DFT results

Q: What does DFT-HSE06 give for AgAuIr4Y6 in I4/mmm?
A: The formation energy from the elements is -0.84 eV/atom.

Task: estimate the BEEF-vdW result for Cu2CdGeSe4 (copper cadmium germanium selenide) in P1 (remark: doubtful: it includes the strain energy of another functional's geometry).
Answer: formation energy from the elements -0.31 eV/atom

Q: What does MS-PBEl give for NiTa2F12 in P-1 (remark: doubtful: it includes the strain energy of another functional's geometry)?
A: The formation energy from the elements is -2.81 eV/atom.

Task: estimate the DFT-HSE06 result for Al3CrSc2Ti2 in I-4m2.
Answer: formation energy from the elements -0.20 eV/atom

Task: estimate the DFT (LDA) result for N2NbTa in P-3m1 (remark: doubtful: it includes the strain energy of another functional's geometry).
Answer: formation energy from the elements -1.39 eV/atom

Task: estimate the DFT-PBEsol result for Al2MoTi3 in P-3m1.
Answer: formation energy from the elements -0.38 eV/atom

Task: estimate the DFT-r2SCAN result for Ba6Pd5O15 in R32.
Answer: formation energy from the elements -1.73 eV/atom

Q: What does MS0 give for HfNb3Pt4Si4 in Pm (remark: doubtful: it includes the strain energy of another functional's geometry)?
A: The formation energy from the elements is -0.88 eV/atom.